Within r2SCAN, HoPtSn (space group P-62m) is found to have a r2SCAN plasma frequency of 3.00 eV, an electrical resistivity of a square nanowire 8 nm wide at 300 K (r2SCAN) of 29.3 μΩ-cm, a phonon-limited resistivity at 77 K from the Ziman formula (r2SCAN) of 6.41 μΩ-cm, a τ_Drude (300 K, r2SCAN) of 17.7 fs, a phonon-limited temperature coefficient of resistivity α (300 K) of 0.344 % per K and a resistivity anisotropy ρ_max/ρ_min (r2SCAN) of 2.37.

Within the bands' velocities (r²SCAN, with PBEsol's spin-orbit correction), ReSi (space group P213) is found to have a r2SCAN plasma frequency of 3.31 eV.